Computed values

DFT-r2SCAN gives a (111)-oriented surface of BN (boron nitride) (F-43m, #216) (18.8 Å slab, with a stepped cut in a cell of 5.11 × 5.11 Å at 60°, on one of the slab's two faces, for the B atom 1.99 Å below the outermost atom) (remark: may depend on the slab's thickness; the slab has begun to turn into another phase) a QTAIM atomic charge of 2.22 e and a minimum B-N distance of 1.566 Å.
DFT-r2SCAN predicts that a (01-12)-oriented surface of WC (tungsten monocarbide) (P-6m2, #187) (WC-type structure, 16.1 Å slab, with a stepped cut in a cell of 5.79 × 5.82 Å, on one of the slab's two faces, for the W atom 1.23 Å below the outermost atom) (remark: r2SCAN probably overstates the clean faces' magnetism) has a QTAIM atomic charge of 1.54 e and a minimum W-C distance of 2.151 Å.
DFT-r2SCAN predicts that a (100)-oriented surface of NiGa (Pm-3m, #221) (17.3 Å slab, with a stepped cut in a cell of 4.07 × 4.07 Å, for the outermost Ga atom) (remark: r2SCAN probably overstates the clean faces' magnetism) has a QTAIM atomic charge of 0.21 e and a minimum Ga-Ni distance of 2.402 Å.
DFT-r2SCAN predicts that a (110)-oriented surface of CuAu (P4/mmm, #123) (L10 structure, 17.1 Å slab, with a stepped cut in a cell of 2.84 × 7.18 Å, for the outermost Cu atom) has a QTAIM atomic charge of 0.24 e and a minimum Cu-Cu distance of 2.418 Å.
DFT-r2SCAN gives a (100)-oriented surface of HfO2 (hafnium dioxide) (Pca2_1, #29) (polar orthorhombic structure, axes b < c < a, 15.7 Å slab, cut between atomic planes 0.17 Å apart, with O outermost on both sides, reconstructed in a cell of 7.13 × 7.13 Å, on one of the slab's two faces, for the O atom 0.04 Å below the outermost atom) (remark: may depend on the slab's thickness; not fully relaxed) a QTAIM atomic charge of -1.28 e and a minimum O-Hf distance of 1.981 Å.
DFT-r2SCAN predicts that a (210)-oriented surface of TiC (titanium monocarbide) (Fm-3m, #225) (15.5 Å slab, with a stepped cut in a cell of 4.33 × 9.68 Å, on one of the slab's two faces, for the C atom 1.01 Å below the outermost atom) (remark: may depend on the slab's thickness) has a QTAIM atomic charge of -1.76 e and a minimum C-Ti distance of 1.955 Å.